Calculations on beta-MoSi2 in P6222 with PBEsol0 yield a computed band gap of 1.2 eV.

Calculations on MoSn2 in I4/mcm with rSCAN yield a computed band gap of 0.0 eV.

Calculations on the lanthanum palladium nickel antimonide La₂PdNiSb₂ in No. 187 with HISS+SOC yield a computed band gap of 0.0 eV.

With DFT-HSE06, we obtain for SnGe2SeTeS in Cm (remark: doubtful: it relaxed to a cell whose proportions differ from the given one's by over 8%) a computed band gap of 0.4 eV.

With DFT-HSE06, we obtain for Cd₃S₂Te₂Zn in No. 156 (at 3 GPa) a computed band gap of 1.0 eV.

With DFT-HSE06, we obtain for Y2MoO2 in I4/mmm (remark: not the ground state) a computed band gap of 0.0 eV.

Calculations on HfCo5 in Cmmm with DFT (LDA) yield a computed band gap of 0.0 eV.

With DD-r2SCANH, we obtain for the strontium magnesium sulfide Sr₅MgS₆ in No. 12 (+2.4% uniaxial strain along [010], other dimensions held) a computed band gap of 4.3 eV.

With DFT-HSE06, we obtain for La₂Mn₂O₃Te₂ in No. 139 (-0.8% biaxial strain in the (100) plane) a computed band gap of 2.2 eV.

With DFT-HSE06, we obtain for B₂KO₆Ta in No. 148 a computed band gap of 5.1 eV.

With AM05, we obtain for the sodium scandium silver chloride NaScAg₂Cl₆ in No. 146 a computed band gap of 2.5 eV.

Calculations on the magnesium lead tin telluride Mg₂PbSnTe₄ in No. 10 with DFT-r2SCAN yield a computed band gap of 0.2 eV.